Computed values

DFT-r2SCAN predicts that a freestanding [001]-oriented nanowire, 0.78 nm in diameter, of titanium disilicide (Cmcm) (12 atoms/cell, cell formula Ti4Si8) (remark: magnetic here, unlike the bulk, perhaps spuriously) has a mean relative bond-length change Δd/d0 on relaxing the ideal bulk-truncated structure of -1.1 % and a greatest width of the nanowire between atomic centres of 7.2 Å.
DFT-r2SCAN gives a free-standing 0.62 nm diameter [100] nanowire of HfN (Fm-3m) (12 atoms per repeat, as Hf6N6) a mean relative bond-length change Δd/d0 on relaxing the ideal bulk-truncated structure of -1.7 % and a greatest width of the nanowire between atomic centres of 4.9 Å.
DFT-r2SCAN gives a freestanding [110]-oriented nanowire, 1.35 nm in diameter, of cobalt monosilicide (P2_13) (84 atoms/cell, cell formula Co42Si42) (remark: magnetic here, unlike the bulk, perhaps spuriously) a mean relative bond-length change Δd/d0 on relaxing the ideal bulk-truncated structure of -0.4 % and a greatest width of the nanowire between atomic centres of 12.9 Å.
DFT-r2SCAN gives a free-standing 1.02 nm diameter [0001] nanowire of Ta2N (P-3m1) (30 atoms per repeat, as Ta20N10) (remark: magnetic here, unlike the bulk, perhaps spuriously) a mean relative bond-length change Δd/d0 on relaxing the ideal bulk-truncated structure of -2.1 % and a greatest width of the nanowire between atomic centres of 9.5 Å.